Simulation summary

Q: What does r2SCAN give for the tetragonal Sc2ZrTaOs4(001) surface (space group P4/mmm, #123)?
A: The workfunction is 2.8 eV.

Task: estimate the r²SCAN+rVV10 result for the tetragonal TiNiAu(001) surface (space group P4/nmm, #129) (no spin).
Answer: workfunction 5.0 eV

Task: estimate the r2SCAN result for the (11-22) face of hexagonal titanium monosulfide (TiS) (space group P-6m2, #187).
Answer: workfunction 3.1 eV

Q: What does r2SCAN give for the orthorhombic Pd6PtAu2Cd9(100) surface (space group Cmmm, #65)?
A: The workfunction is 4.3 eV.

Q: What does r2SCAN give for the cubic Rh2ZnGe(331) surface (space group Fm-3m, #225)?
A: The workfunction is 4.6 eV.

Task: estimate the r2SCAN result for the cubic WSi(210) surface (space group P2_13, #198).
Answer: workfunction 4.7 eV

Q: What does r²SCAN+rVV10 give for the (0001) surface of Ba2LaCu4 (space group R-3m)?
A: The workfunction is 2.6 eV.

Task: estimate the r²SCAN+rVV10 result for the triclinic HgIn6Te4(11-2) surface (space group P-1, #2).
Answer: workfunction 4.1 eV